Computed values

Within transition-state theory on r²SCAN+rVV10 (no better than guessing on published processes), the initial uptake of bis(tert-butylimido)bis(dimethylamido)molybdenum after the inhibitor butanal (100 Pa; a layer with a one-molecule gap in each cell wherever it stays) on bare TiN(100) against amorphous SiO₂ terminated by 4.1 OH per nm² (precursor at 10 Pa) (remark: this method missed its lab check on sticking probabilities; first steps on ideal surfaces, not a film's selectivity; one patch of a glass that a learned potential made; the limits are for a further step that takes 1 s or no time; the slab has a lower form; this approach missed its lab check on selectivity; uptake on SiO2 may be too high; uptake on TiN(100) is rough) is found to have a lower-bound log₁₀ uptake-rate ratio, TiN(100)/SiO₂, at 250 °C of -25.0, a lower-bound log₁₀ uptake-rate ratio, TiN(100)/SiO₂, at 350 °C of -24.6, an upper limit of log10 of the uptake rate on TiN(100) over that on SiO₂ at 250 °C of -23.6 and an upper limit of log10 of the uptake rate on TiN(100) over that on SiO₂ at 350 °C of -21.6.